Calculated properties

r2SCAN meta-GGA predicts that Y$_6$PdBi$_2$ (P-62m) has a lattice parameter a of 8.454 Å, a c-axis length of 4.157 Å, a calculated density of 6.826 g/cm³, a ⟨d$_{NN}$⟩ of 3.132 Å and a shortest interatomic contact of 2.920 Å. r2SCAN meta-GGA predicts that Lu substituting for La in La2Pt3GaSi4 (C222) (1 in 6) has a lattice parameter a of 6.023 Å, a cell length b of 6.034 Å, a c-axis length of 9.990 Å, a doped-site bond distance d$_{avg}$, averaged over the 16 nearest neighbours of 3.229 Å and a relative variation of the volume per atom of -1.329 %. r2SCAN meta-GGA predicts that a substitutional zinc impurity at the thallium site (ZnTl) in PdAgTl$_2$Cl$_6$ (Fm-3m) (substituted fraction x = 1/8) has a lattice parameter a of 9.991 Å, a doped-site bond distance d$_{avg}$, averaged over the 12 nearest neighbours of 3.500 Å and a relative variation of the volume per atom of -0.573 %. r2SCAN meta-GGA gives a substitutional bismuth impurity at the lead site (BiPb) in PbSe$_2$ (I4/mcm) (substituted fraction x = 1/8) a lattice parameter a of 6.513 Å, a c-axis length of 7.687 Å, a doped-site bond distance d$_{avg}$, averaged over the 8 nearest neighbours of 3.134 Å and a relative variation of the volume per atom of -0.402 %. r2SCAN meta-GGA predicts that a substitutional tin impurity at the antimony site (SnSb) (site 2 of 5) in In$_2$Ga$_4$PSb$_5$ (P3m1) (x_Sn = 5%) has a lattice parameter a of 4.335 Å, a c-axis length of 21.68 Å, a doped-site bond distance d$_{avg}$, averaged over the 4 nearest neighbours of 2.611 Å and a relative variation of the volume per atom of -0.200 %. r2SCAN+D3(BJ) gives β-GaSe a lattice parameter a of 3.755 Å and a c-axis length of 16.10 Å. In experiments on it, a = 3.755, c = 15.94 Å (hexagonal). r2SCAN+D3(BJ) predicts that Ta$_3$MoS$_6$Se$_2$ (Imm2) has a lattice parameter a of 3.319 Å, a cell length b of 24.51 Å and a c-axis length of 5.758 Å. r2SCAN meta-GGA gives Au$_4$Si (C222$_1$) a lattice parameter a of 5.973 Å, a cell length b of 7.816 Å and a c-axis length of 7.854 Å. r2SCAN meta-GGA gives Cd$_3$Hg$_3$S$_5$Se (P1) a lattice parameter a of 4.208 Å, a cell length b of 8.410 Å and a c-axis length of 9.387 Å. GGA-PBEsol predicts that a substitutional bromine impurity at the sulfur site (BrS) (site 1 of 3) in ordered PtSSe$_{0.25}$Te$_{0.75}$ (Cm) (substituted fraction x = 1/12) has a lattice parameter a of 10.26 Å, a cell length b of 7.547 Å, a c-axis length of 8.252 Å, a doped-site bond distance d$_{avg}$, averaged over the 3 nearest neighbours of 2.671 Å and a relative variation of the volume per atom of 0.950 %. GGA-PBEsol gives LaRuCo$_2$ (R3m) a lattice parameter a of 4.129 Å and a c-axis length of 14.81 Å. GGA-PBEsol predicts that a substitutional tin impurity at the aluminum site (SnAl) in MnIr$_3$Al$_2$ (P4/mmm) (substituted fraction x = 1/8) has a lattice parameter a of 2.985 Å, a c-axis length of 9.260 Å, a doped-site bond distance d$_{avg}$, averaged over the 8 nearest neighbours of 2.654 Å and a relative variation of the volume per atom of 2.589 %.